Computed values

We ran r²SCAN on Ir₉HgSn₈Bi₂ (0001) (R3̄m) (same facet, different termination) and found that its γ_surf is 0.28 J/m². We ran HSE on zincblende copper(I) bromide and found that its calculated band gap is 2.22 eV. As measured, it has a band gap of 2.91 eV (γ, 298 K, direct). We ran r²SCAN on the (170) surface of Nb3Ir2B4 (Immm) and found that its γ_surf is 2.50 J/m². When Fe₂₂GaB₆ (100) (Fm3̄m) is calculated with r²SCAN, the work function φ is 4.35 eV. When YFe₃GaB (P6/mmm) is calculated with r²SCAN, the mean atomic volume is 13.7 Å3/atom. When Fe₂Co₄ZnAl (P4/mmm) is calculated with r²SCAN, the D_calc is 8.03 g/cm^3, the formation energy ΔE_cp relative to the most competing phases is 51 meV/atom, the energy of cohesion is 4.38 eV atom⁻¹ and the N(E_F) is 0.65 per eV per atom. We ran r²SCAN on FeSiP₆ (C2/m) and found that its mean atomic volume is 15.3 Å3/atom. When Ni(NO3)2 (R-3) is calculated with r2SCAN+U+rVV10 (remark: the magnetic order is undecided), the largest atomic magnetic moment is 1.73 μB, the saturation magnetization is 0.24 T and the E(lowest non-FM order) − E(FM) is 0.0 meV per magnetic atom.